Simulation summary

Task: estimate the r2SCAN result for the O atom (of those within 4 Å) whose 1s level changes most at interstitial H (charge -1) in amorphous In-Ga-Zn oxide (In:Ga:Zn = 2:3:1) (remark: such values missed their lab check; a learned potential made the glass; some sites include a lasting rearrangement of the glass; most sites probably have a lower form).
Answer: ¹⁷O NMR quadrupolar coupling magnitude abs(C_Q), averaged over 8 sites 4.27 MHz, minimum absolute nuclear quadrupole coupling constant C_Q of oxygen-17 among 8 sites 2.54 MHz, upper end of the range of ¹⁷O C_Q magnitudes across 8 sites 6.54 MHz and site-to-site variation in the absolute ¹⁷O quadrupole coupling constant C_Q (1σ, 8 sites) 1.16 MHz

Q: What does LAK on r2SCAN geometries give for a hydroxyl's O at interstitial H (charge +1) in glassy InGaZnO4 (remark: such values missed their lab check; a learned potential made the glass; some sites aren't minima in HSE06; some sites include a lasting rearrangement of the glass)?
A: The ¹⁷O NMR quadrupolar coupling magnitude abs(C_Q), averaged over 61 sites is 5.73 MHz, the minimum absolute nuclear quadrupole coupling constant C_Q of oxygen-17 among 61 sites is 3.58 MHz, the upper end of the range of ¹⁷O C_Q magnitudes across 61 sites is 7.76 MHz, the site-to-site variation in the absolute ¹⁷O quadrupole coupling constant C_Q (1σ, 61 sites) is 0.87 MHz, the mean magnitude of the ¹⁷O quadrupolar coupling constant C_Q over the 4 sites coordinated by 1 Ga and 1 Zn is 6.15 MHz and the mean magnitude of the ¹⁷O quadrupolar coupling constant C_Q over the 7 sites coordinated by 1 Ga and 2 Zn is 5.74 MHz.